Calculated properties

When the reaction O-H* + Hf(NEtMe)4 → O-Hf(NEtMe)3* + HNEtMe (Hf(NEtMe)4 = tetrakis(ethylmethylamido)hafnium) at a full inhibitor layer of acetic acid (bound by AcOH + OH* → C2H3O2* + H2O; 3.4 per nm²) on non-crystalline SiO₂ with 4.1 surface OH groups per square nanometer (1.45 nm² cell) is calculated with ωB97M-V//r2SCAN+rVV10 (remark: not checked against measurements; one patch of a glass that a learned potential made; the slab has a lower form), the reaction energy (from the separated reactants to the adsorbed products) is -1.40 eV and the reaction energy (from the separated reactants to the separated products) is -1.23 eV.

When In on Si's site next to a vacancy of Si in diamond cubic Si (Fd-3m) (net spin 0 μB at charge +1 and 1 μB at charge 0) is calculated with DD-r2SCAN (remark: it has rearranged away from the named sites; from an extrapolated curve; such barriers missed their lab check, and real ones can be far lower), the classical capture barrier from the configuration-coordinate curves (hole capture at charge 0) is 0.79 eV.

When the reaction hfac* → CHC(CF3)O* + CF3CO* on Rh(111) (hfac: hexafluoroacetylacetonate) is calculated with optB88-vdW//rev-vdW-DF2 (remark: not checked against measurements), the reaction energy (each species adsorbed separately) is 0.06 eV.

We ran PBEsol on HSE06 geometries on a N–vacancy defect pair (NO–VZn) in indium gallium zinc oxide (No. 10) (Ga and Zn ordered in rows, charge -2, spin 1/2, on the O site with 2 Ga and 2 Zn at a mean 2.03 Å, about Cs symmetry) and found that its net spin on all the Ga atoms is -0.01 electrons, its net spin on all the In atoms is 0.00 electrons, its net spin on all the N atoms is 0.83 electrons, its net spin on all the O atoms is 0.16 electrons and its net spin on all the Zn atoms is 0.01 electrons.

When a Zn atom (bonded to 4 O at 1.91 to 2.11 Å) in amorphous oxide with a metal composition of In:Ga:Zn = 1:1:2 (defect-free, quenched sample 6) is calculated with HSE06 on r2SCAN geometries (remark: such values missed their lab check; a learned potential made the glass), the quadrupole coupling C_Q of ⁶⁷Zn is 24.4 MHz.

When a freestanding [110]-oriented nanowire, 1.33 nm in diameter, of tantalum metal (No. 229) (36 atoms per repeat) is calculated with RPBE on rescaled r2SCAN geometries (remark: this method missed its lab check on elements' work functions), the work function is 3.66 eV.

We ran r2SCAN meta-GGA on Cᵢ diffusion in vanadium metal (No. 229) (at the highest saddle for diffusion in three dimensions, C next to 8 V) (remark: run without spin, though r2SCAN would give the crystal moments) and found that its vibrational energy ħω of C in the fixed host (lower of two modes across the path) is 81 meV and its vibrational energy ħω of C in the fixed host (higher of two modes across the path) is 81 meV.

We ran r2SCAN+rVV10 on CO(ads) on clean Mo(110) (coverage 0.89 per nm², intact) and found that its shortest bond from adsorbate O to surface Mo is 2.29 Å, its shortest bond from adsorbate C to surface Mo is 1.96 Å and its largest change in C-O bond length on adsorption is 0.141 Å.

We ran r2SCAN + SOC + Boltzmann transport with a constant mean free path on Al₃Y₂Si₂ (No. 12) (r2SCAN structure, axes b < c < a) (remark: not checked against measurements) and found that its transverse orbital magnetoresistance Δρ/ρ (averaged over three axes, with field times mean free path at 100 T nm) is 1.4 %, its transverse orbital magnetoresistance Δρ/ρ (averaged over three axes, with field times mean free path at 1000 T nm) is 45 %, its longitudinal orbital magnetoresistance Δρ/ρ (averaged over three axes, with field times mean free path at 100 T nm) is 0.95 % and its longitudinal orbital magnetoresistance Δρ/ρ (averaged over three axes, with field times mean free path at 1000 T nm) is 32 %.

When a Zn atom (neighbours O at 1.92, 1.97, 1.97 and 2.22 Å; nearest metal Zn at 2.59 Å; 3.13 Å from the defect) at interstitial H (charge +1; as a hydroxyl; nearest metals Zn at 2.5 Å, Zn at 2.5 Å, In at 2.7 Å, In at 2.9 Å and Zn at 3.1 Å) in amorphous In-Zn oxide (In:Zn = 1:2) is calculated with r2SCAN meta-GGA (remark: such values missed their lab check; a learned potential made the glass; includes a lasting rearrangement of the glass), the quadrupole coupling C_Q of ⁶⁷Zn is 25.8 MHz and the field-gradient asymmetry η is 0.77.

When Pca2₁ ZrO₂ with Sr on 3.12% and Mo on 3.12% of the cation sites (stress-free, one quasi-random Zr30SrMoO64 cell) is calculated with r2SCAN+rVV10, the effective coordination number of O is 3.3 and the mean bond length of O is 2.134 Å.

When inward transport of fluorine atoms at the (0001)-oriented ruthenium surface (1.7 F atoms/nm², from its most stable site on the surface to that 2.15 to 4.3 Å deep) is calculated with r2SCAN+rVV10 on rescaled rev-vdW-DF2 geometries (remark: not checked against measurements), the overall barrier (without zero-point energy) is 7.89 eV.

We ran r2SCAN meta-GGA on a Ga atom (bonded to 4 O; 2.56 Å from the defect) at interstitial H (charge -1; as a hydroxyl; nearest metals Zn at 2.4 Å, Zn at 2.5 Å, Zn at 2.6 Å, Ga at 2.6 Å and Zn at 3.0 Å) in amorphous oxide with a metal composition of In:Ga:Zn = 1:3:6 (remark: such values missed their lab check; a learned potential made the glass; metals trap two of the electrons, and in HSE06 such forms are almost never as stable as charge +1; includes a lasting rearrangement of the glass) and found that its quadrupole coupling C_Q of ⁷¹Ga is 15.8 MHz and its field-gradient asymmetry η is 0.73.

When a Sb-for-Al substitution (SbAl) in α-aluminium oxide (net spin 1 μB at charge -3 and 0 μB at charge -4, in a metastable form at charge -3) is calculated with DD-r2SCAN (remark: one charge is never the lowest (negative U); an unsure charge correction; such values missed their lab check), the vertical emission energy if radiative (electron capture at charge -3) is 0.37 eV, the vertical photoionization energy (electron release from charge -4) is 3.39 eV, the vertical emission energy if radiative (hole capture at charge -4) is 6.76 eV and the vertical photoionization energy (hole release from charge -3) is 9.78 eV.

We ran scalar-relativistic MP2 on an isolated neutral Se–Ag atom pair (lowest electronic state found, relative to the separate atoms) (remark: not checked against measurements) and found that its interaction energy (1.6 Å apart) is 8.905 eV, its interaction energy (1.8 Å apart) is 1.843 eV, its interaction energy (2 Å apart) is -0.974 eV and its interaction energy (2.2 Å apart) is -1.932 eV.

We ran rev-vdW-DF2//r2SCAN+rVV10 on the reaction N-AlMeCl* + NH3 → N-AlCl(NH2)* + CH4 (co-reactant's ligand exchange; following N-H* + AlMe2Cl → N-AlMeCl* + CH4; the grafted Al is bonded to one N and one NH2 of the surface) on NH₂/H-terminated AlN(10-10), with one NH₂ per surface Al and one H per surface N (0.93 nm² cell) (remark: not checked against measurements) and found that its adsorption energy before reaction (negative if bound) is -0.37 eV, its reaction energy (from the separated reactants to the separated products) is -1.01 eV, its reaction energy (from the separated reactants to the separated products, at the best site found) is -1.10 eV, its reaction energy (from the separated reactants to the adsorbed products, before desorption) is -1.21 eV and its desorption energy of the gaseous product is 0.20 eV.

We ran ωB97M-V//ωB97X-D3(BJ) on gaseous Ni(OMe)⁺ (triplet, cation of: methoxonickel) (remark: the singlet is spin-contaminated, so the true gap is probably about twice this) and found that its electronic energy of the singlet relative to the triplet is 0.35 eV.

When an isolated neutral B–Te atom pair (lowest electronic state found, positive if the Te end is positive) is calculated with scalar-relativistic r2SCAN, the dipole moment (1 Å apart) is 1.29 D, the dipole moment (1.1 Å apart) is 1.49 D, the dipole moment (1.2 Å apart) is 1.39 D, the dipole moment (1.3 Å apart) is 1.25 D, the dipole moment (1.4 Å apart) is 1.11 D and the dipole moment (1.5 Å apart) is 0.96 D.

When interstitial W in HfO2 (Pca21) (with the pure elements as reservoirs) is calculated with HSE06 hybrid DFT (remark: a lower state may be missing; a hybrid suits this metal reservoir poorly; not checked against measurements), the formation energy with Fermi level at valence band top (charge +1) is 4.17 eV and the formation energy with Fermi level at valence band top (charge 0) is 8.61 eV.

When gaseous SiHFBr⁺ (singlet, cation of: bromofluorosilyl radical) is calculated with ωB97X-D3(BJ), the harmonic wavenumber (mode 1 of 6 in ascending order) is 234 cm-1, the harmonic wavenumber (mode 2 of 6 in ascending order) is 538 cm-1, the harmonic wavenumber (mode 3 of 6 in ascending order) is 546 cm-1, the harmonic wavenumber (mode 4 of 6 in ascending order) is 801 cm-1, the harmonic wavenumber (mode 5 of 6 in ascending order) is 1051 cm-1 and the harmonic wavenumber (mode 6 of 6 in ascending order) is 2374 cm-1.

When the initial uptake of HfCl4 after the inhibitor methanesulfonic acid (100 Pa; a layer with a one-molecule gap in each cell wherever it stays) on pristine W(110) compared with an amorphous Si₃N₄ surface carrying 4.3 NH₂ and 4.3 NH groups per nm² (precursor at 10 Pa) is calculated with transition-state theory on r2SCAN+rVV10 (no better than guessing on published processes) (remark: this method missed its lab check on sticking probabilities; first steps on ideal surfaces, not a film's selectivity; one patch of a glass that a learned potential made; the limits are for a further step that takes 1 s or no time; the slab has a lower form; this approach missed its lab check on selectivity; uptake on Si3N4 may be too high; uptake on W(110) is rough), the lower limit of log10 of the uptake rate on W(110) over that on Si3N4 (150 °C) is -2.2, the lower limit of log10 of the uptake rate on W(110) over that on Si3N4 (250 °C) is -1.1, the upper limit of log10 of the uptake rate on W(110) over that on Si3N4 (150 °C) is 3.8 and the upper limit of log10 of the uptake rate on W(110) over that on Si3N4 (250 °C) is 4.0.

We ran HSE06 hybrid DFT on molybdenum-doped monoclinic ZrO₂, S.G. P21/c, cation-site fractions 12.5% Mo and 6.25% compensating vacancies (stress-free, one quasi-random Zr26Mo4O64 cell) (remark: not checked against measurements) and found that its shortest edge of the pseudocubic cell is 5.118 Å, its middle edge of the pseudocubic cell is 5.162 Å and its longest edge of the pseudocubic cell is 5.383 Å.

When the gas-phase reaction Pd(Me-amd)2 + H2O → Pd(OH)(Me-amd) + HMe-amd (Me-amd: N,N'-dimethylacetamidinato) is calculated with PBE0-D3(BJ) (remark: not checked against measurements; the saddle lies below the separated products; the barrier from the reactants' complex may be much higher), the activation enthalpy at 298 K (one step, from separated reactants) is 37.0 kJ/mol and the activation entropy at 298 K and 1 bar (one step, from separated reactants) is -147 J/(mol K).

We ran rev-vdW-DF2 on the reaction TiHNF* → TiNF* + H* on N/Ti-terminated TiN(100) and found that its Ti-H distance in the transition state (breaking bond) is 2.20 Å, its magnitude of the transition state's imaginary frequency (rigid slab) is 1239 cm-1, its net Bader charge on the adsorbate in the transition state is -0.54 e and its zero-point correction to the forward barrier is -0.05 eV.

We ran PBE0-D3(BJ) on the gas-phase reaction Ti(C5Me5)(OMe)3 + H2 → TiH(OMe)3 + C5Me5H (remark: not checked against measurements) and found that its reaction enthalpy at 298 K is 141.3 kJ/mol and its reaction entropy at 298 K and 1 bar is 84 J/(mol K).

When Si replacing a host Hf atom at the head-to-tail 90° domain wall lying in the (011) plane of orthorhombic Hf₀.₅Zr₀.₅O₂ (Pca2_1, No. 29) (a twin that exchanges b and c, by the operation (a,c,b), cations ordered in planes that alternate along a, charge 0, defect at (0, 0, 0) of the non-polar parent's cell, one defect per 75 Å² of wall) is calculated with LDA on r2SCAN+rVV10 geometries (remark: not checked against measurements; the wall slides freely from some places; the wall is held partway through a step, so it depends on the defects' spacing), the binding energy to the wall (positive if they attract) is 0.375 eV.

We ran HSE06 hybrid DFT on V_O with 2 added H near the a-SiO₂/a-InGaZnO₄ interface (5.6 Å into the amorphous SiO2 from interface 1) (remark: one site in one model; the passivant doesn't stay bonded at the defect) and found that its net spin moment (charge state +4) is 0.00 μB.

We ran PBE0-D3(BJ) on the gas-phase reaction ReO3Me → ReO3 + Me and found that its bond dissociation enthalpy at 298 K is 335.6 kJ/mol and its reaction entropy at 298 K and 1 bar is 166 J/(mol K).

We ran r2SCAN meta-GGA on an interstitial N2 molecule in amorphous In-Ga-Zn oxide (In:Ga:Zn = 2:1:1) (charge 0, as an N2 molecule, with N bonded to no metal, and N bonded to no metal) (remark: a learned potential made the glass) and found that its N-N bond length is 1.094 Å, its highest harmonic wavenumber of the defect's atoms, with the host held is 2400 cm-1 and its mean Bader charge of that N is -0.02 e.

When the initial uptake of (2,4-dimethylpentadienyl)(ethylcyclopentadienyl)ruthenium after the inhibitor (dimethylamino)trimethylsilane (100 Pa; a full layer wherever it stays) on bare Cu(111) versus methylated amorphous SiO2 (a model of SiOCH), with 2.8 Si-CH3 and 1.4 OH per nm² (precursor at 10 Pa) is calculated with transition-state theory on r2SCAN+rVV10 (no better than guessing on published processes) (remark: this method missed its lab check on sticking probabilities; first steps on ideal surfaces, not a film's selectivity; one patch of a glass that a learned potential made; the slab may have a lower form; this approach missed its lab check on selectivity; uptake on Cu(111) may be too high; uptake on SiOCH is rough), the log10 of the uptake rate on Cu(111) over that on SiOCH (150 °C) is 17.8, the log10 of the uptake rate on Cu(111) over that on SiOCH (250 °C) is 13.5 and the log10 of the uptake rate on Cu(111) over that on SiOCH (350 °C) is 11.2.

When the reaction SiHN(CH3)2* → SiN(CH3)2* + H* on Si-terminated C54-TiSi2(111) is calculated with rev-vdW-DF2 (remark: this method missed its lab check), the activation barrier from the adsorbed reactant is 0.52 eV.

When an O atom (bonded to 1 In and 3 Ga at 1.88 to 2.34 Å) in amorphous In-Ga oxide (In:Ga = 1:1) (defect-free, quenched sample 3) is calculated with r2SCAN with semicore states (remark: such values missed their lab check; a learned potential made the glass; the sign means little, as η is near 1), the quadrupole coupling C_Q of ¹⁷O is -3.24 MHz.